First-principles data

Calculations on WGeO4 (Pnna) (+2% biaxial strain in the (001) plane) with PBEsol (remark: doubtful) yield a hole mass (harmonic mean over directions) of 2.399 m_e. Calculations on C6H8N10O10 (P-1) (-0.5% biaxial strain in the (001) plane) with rVV10 (remark: doubtful) yield a hole mass (harmonic mean over directions) of 2.650 m_e. With rVV10, we obtain for C₂H₈ClN (C2/m) (remark: doubtful) a hole mass (harmonic mean over directions) of 2.122 m_e. Calculations on MgZn₄S₄Se (Imm2) with AM05 yield a hole mass (harmonic mean over directions) of 0.463 m_e. Calculations on Mg₂CdZnTe₄ (I4̄2m) (+2% isotropic strain within the (001) plane) with r2SCAN yield a hole mass (harmonic mean over directions) of 0.384 m_e, an energy relative to the unstrained cell of 3.372 meV/atom and a mean in-plane stress, positive in tension of 0.828 GPa. Calculations on tetragonal PbTiO3 (P4mm) (+1.5% shear strain between [110] and [001]) with r2SCAN yield a hole mass (harmonic mean over directions) of 0.541 m_e, an energy relative to the unstrained cell of 0.481 meV/atom and a shear stress of 0.775 GPa. With PBEsol, we obtain for Rb₅CuO₂Te (P4/mmm) (remark: doubtful) a hole mass (harmonic mean over directions) of 2.538 m_e. Calculations on Ba₂Ca₂Sb₂Se (I4/mmm) with PBEsol yield a hole mass (harmonic mean over directions) of 0.387 m_e. Calculations on Li₃SbS₃ (R3̄) (+1% isotropic strain within the (0001) plane) with PBEsol yield a hole mass (harmonic mean over directions) of 1.052 m_e, an energy relative to the unstrained cell of 0.626 meV/atom and a mean in-plane stress, positive in tension of 0.606 GPa. With r²SCAN+rVV10, we obtain for BaZrN₂ (P4/nmm) (uniaxial [001] strain of +1.5%) a hole mass (harmonic mean over directions) of 0.531 m_e, an energy relative to the unstrained cell of 1.159 meV/atom and a uniaxial stress, positive in tension of 1.474 GPa. With HSE12, we obtain for RbTlIn₂Cl₄ (P2/m) (remark: doubtful) a hole mass (harmonic mean over directions) of 0.384 m_e. With mBEEF, we obtain for KAuCdS₂ (P2/c) a hole mass (harmonic mean over directions) of 1.025 m_e.